DFT results

1. zirconia with a Re3W metal gate: r²SCAN with HSE06 band edges (remark: a learned potential made the glass; doubtful) φBp 3.626 eV
2. GexHf1−xO2 (x = 0.7) in contact with 4H-SiC: r²SCAN with hybrid band edges (remark: a learned potential made the glass) ΔEv (barrier for holes) 2.95 eV
3. Ta0.7Si0.3O2.35 in contact with gallium nitride: r²SCAN with hybrid band edges (remark: a learned potential made the glass) ΔEv (barrier for holes) 1.576 eV
4. Al0.8In0.2O1.5 in contact with gallium nitride: r²SCAN with hybrid band edges (remark: a learned potential made the glass) ΔEv (barrier for holes) 1.438 eV
5. 1L bismuth selenide on a titanium (0001) electrode: r²SCAN+rVV10 with HSE06 band edges (remark: the sheet didn't stay whole; this method failed a lab check: a barrier's change between two contacts, against spectra) φBp 1.541 eV
6. hafnium silicate with a crystalline niobium carbide metal gate: r²SCAN with HSE06 band edges (remark: a learned potential made the glass; doubtful) φBp 4.171 eV
7. silica with a NiTi metal gate: r²SCAN with HSE06 band edges (remark: a learned potential made the glass; doubtful) φBp 5.369 eV
8. Si0.9Mg0.1O1.9 in contact with 4H-SiC: r²SCAN with hybrid band edges (remark: a learned potential made the glass) ΔEv (barrier for holes) 2.784 eV
9. hafnium oxide with a crystalline HfW metal gate, with 4.5 O/nm² at the interface: r²SCAN with HSE06 band edges (remark: a learned potential made the glass; doubtful) φBp 4.104 eV
10. Tm0.9Ti0.1O1.55 in contact with 4H-SiC: r²SCAN with hybrid band edges (remark: a learned potential made the glass; 4f levels left out) ΔEv (barrier for holes) 2.33 eV
11. zirconia with a largely disordered BaZr metal gate, with 7 O/nm² at the interface: r²SCAN with HSE06 band edges (remark: a learned potential made the glass; doubtful) φBp 4.413 eV
12. crystalline Ta3Zr on amorphous HfO2 with 7 O/nm² between them: r²SCAN with HSE06 band edges (remark: a learned potential made the glass; doubtful) φBp 4.301 eV
13. silica with a Zr3Tl metal gate: r²SCAN with HSE06 band edges (remark: a learned potential made the glass; doubtful) φBp 5.311 eV
14. zirconia with a crystalline Ti3Mo metal gate, with 7 O/nm² at the interface: r²SCAN with HSE06 band edges (remark: a learned potential made the glass; doubtful) φBp 4.213 eV
15. zirconia with a crystalline Zr3HfN4 metal gate, with 7 O/nm² at the interface: r²SCAN with HSE06 band edges (remark: a learned potential made the glass; doubtful) φBp 3.527 eV
16. Nb0.6P0.4O2.5 in contact with gallium nitride: r²SCAN with hybrid band edges (remark: a learned potential made the glass) ΔEv (barrier for holes) 1.398 eV
17. hafnium oxide with a Zr3Mg metal gate: r²SCAN with HSE06 band edges (remark: a learned potential made the glass; doubtful) φBp 4.476 eV
18. hafnium oxide with a CdW metal gate: r²SCAN with HSE06 band edges (remark: a learned potential made the glass; doubtful) φBp 4.076 eV
19. Hf0.5Y0.5O1.5N0.17 in contact with 4H-SiC: r²SCAN with hybrid band edges (remark: a learned potential made the glass) ΔEv (barrier for holes) 1.367 eV
20. hafnium oxide with a crystalline MoNbC2 metal gate, with 7 O/nm² at the interface: r²SCAN with HSE06 band edges (remark: a learned potential made the glass; doubtful) φBp 3.354 eV
21. zirconia with a Cd3Co metal gate: r²SCAN with HSE06 band edges (remark: a learned potential made the glass; doubtful) φBp 4.011 eV
22. crystalline W on amorphous Al2O3 with 7 O/nm² between them: r²SCAN with HSE06 band edges (remark: a learned potential made the glass; doubtful) φBp 3.128 eV
23. crystalline IrNi on amorphous HfO2 with 4.5 O/nm² between them: r²SCAN with HSE06 band edges (remark: a learned potential made the glass; doubtful) φBp 2.565 eV
24. Ti0.6Hf0.4O1.45N0.36 in contact with 4H-SiC: r²SCAN with hybrid band edges (remark: a learned potential made the glass) ΔEv (barrier for holes) 1.067 eV
25. crystalline Mo3TaN4 on amorphous ZrO2 with 7 O/nm² between them: r²SCAN with HSE06 band edges (remark: a learned potential made the glass; doubtful) φBp 2.905 eV
26. alumina with a Bi3Cd metal gate: r²SCAN with HSE06 band edges (remark: a learned potential made the glass; doubtful) φBp 4.066 eV
27. alumina with a Zr3Sr metal gate: r²SCAN with HSE06 band edges (remark: a learned potential made the glass; doubtful) φBp 5.076 eV
28. hafnium oxide with a largely disordered AuTl metal gate, with 2 O/nm² at the interface: r²SCAN with HSE06 band edges (remark: a learned potential made the glass; doubtful) φBp 3.30 eV
29. zirconia with a largely disordered Ru3Ca metal gate, with 2 O/nm² at the interface: r²SCAN with HSE06 band edges (remark: a learned potential made the glass; doubtful) φBp 3.877 eV
30. zirconia with a crystalline Nb3HfC4 metal gate, with 7 O/nm² at the interface: r²SCAN with HSE06 band edges (remark: a learned potential made the glass; doubtful) φBp 3.981 eV
31. In0.7B0.3O1.09N0.27 in contact with 4H-SiC: r²SCAN with hybrid band edges (remark: a learned potential made the glass) ΔEv (barrier for holes) 1.411 eV
32. hafnium oxide with a crystalline W3NbC4 metal gate, with 4.5 O/nm² at the interface: r²SCAN with HSE06 band edges (remark: a learned potential made the glass; doubtful) φBp 3.599 eV